Formula, Symmetry, Functional, Remark, Mixing energy relative to GaN and GaAs in the Fm-3m structure [meV atom⁻¹]
Ga4As3N, Pm-3m, RPA@r2SCAN, -, 369.2
cubic Ga8AsN7, No. 225, DFT (r2SCAN), doubtful: the cell and its end members may not have kept one structure, 296.5
tetragonal Ga8As5N3, No. 139, BLYP, doubtful: it includes the strain energy of another functional's geometry, 349.3